Calculated properties

With r2SCAN on r2SCAN+rVV10 geometries, we obtain for an O atom (bonded to C, and to Si of the surface) of intact adsorbed acetone on dried amorphous SiO$_2$ surface with strained, exposed Si and a free OH density of 1.4 nm⁻² (θ = 0.69 nm⁻²) (remark: one small patch, and a learned potential made the glass; the surface is metastable, as it has a lower form; at best metastable, as a reacted form is lower; less sure, as electrons probably drifted into a level that the hole pulls down) a Bader charge of O (with the core hole, counting its charge) of -0.76 e and an adsorbate's gain of Bader electrons with the core hole (which overstates the charge transfer) of 0.16.